r2SCAN gives BaIrO3 in #15 a spin wave stiffness of 211 meV Å² and an exchange stiffness of 1.2 pJ/m.
r2SCAN gives amorphous Al0.7La0.3O1.5 on Si (remark: a learned potential made the glass; this method failed its lab check) an insulator density of 4.082 g/cm³ and an insulator's optical permittivity of 3.084.
HSE06 + SOC gives hole transport in Sn5TeS4 in #12 a highest power factor over relaxation time (with a coefficient of at least 100 microvolt per K, 900 K) of 38 ×10¹⁰ W/(m K² s).
r²SCAN+rVV10 gives CuGaTeSe in #160 a rms displacement at 298 K (Cu, c) of 0.132 Å, a rms displacement at 298 K (Cu, perpendicular to c) of 0.125 Å, a rms displacement at 298 K (Ga, c) of 0.108 Å, a rms displacement at 298 K (Ga, perpendicular to c) of 0.116 Å, a rms displacement at 298 K (Te, c) of 0.105 Å and a rms displacement at 298 K (Te, perpendicular to c) of 0.111 Å.
r²SCAN with HSE06 band edges gives a tungsten dopant on a tantalum site (W(Ta)) in MgTa2O6 in #136 an emission width at 300 K (hole capture at charge 0) of 0.74 eV.
r²SCAN+rVV10 with HSE06 band edges gives the R3m GeTe (11-20)/F-43m ScNiBi (110) interface (remark: this method missed its lab check) a valence offset (film less substrate) of -0.37 eV.
r²SCAN with HSE06 band edges gives a lithium dopant on a calcium site (Li(Ca)) in double perovskite Ba2CaTeO6 (in the growth that favours it most) (remark: further charges may be stable) a formation energy with Fermi level in mid gap of -0.77 eV.
r²SCAN+rVV10 predicts that Ba2P in Pnnm has an energy above hull of 53 meV/atom, a cohesive energy of 3.67 eV/atom, a states at Fermi level of 0.09 per eV per atom, an unenhanced Sommerfeld coefficient of 0.63 mJ/(mol K²) and a density of 3.73 g/cm³.
r²SCAN + SOC gives HfVPt6 in #123 an orbital moments (spins along c, V) of 0.040 μB and an orbital moments (spins along a, V) of 0.011 μB.
r2SCAN predicts that LaPdAuSn2 in #119 has a field gradient Vzz (La) of -0.22 ×10²¹ V/m², a quadrupole coupling size (La) of 1.12 MHz and a highest NQR line (La) of 0.239 MHz.
r2SCAN gives the 197Au Mössbauer spectrum of PrAu2Si2 in #139 a quadrupole splitting (Au) of -1.26 mm/s, a field gradient Vzz (Au) of -11.9 ×10²¹ V/m² and a field gradient's asymmetry (Au) of 0.00.
r²SCAN with HSE06 band edges gives Fe on In's site in bixbyite In2O3 in Ia-3 (site 8a at 0 0 0) a zero phonon line (hole capture at charge 0) of 1.38 eV.
HSE06 + SOC gives the Al0.6875In0.3125N/Ga0.5Al0.5N interface grown on GaN(0001) (remark: this method failed a lab check: barrier for holes) a hole barrier from the first layer into the second of 0.125 eV.
r2SCAN gives Ca2Pd3GaGe4 in #115 a shear modulus of 17.2 GPa, a Young's modulus of 48.5 GPa and a universal anisotropy index of 1.1.
r²SCAN+U predicts that BaHgNiF6 in P-31c has a field gradient Vzz (Hg) of 11.5 ×10²¹ V/m² and a field gradient's asymmetry (Hg) of 0.00.
r2SCAN gives the 193Ir Mössbauer spectrum of PdIrTeO6 in P-31c a quadrupole splitting (Ir) of -1.36 mm/s, a field gradient Vzz (Ir) of -8.83 ×10²¹ V/m² and a field gradient's asymmetry (Ir) of 0.01.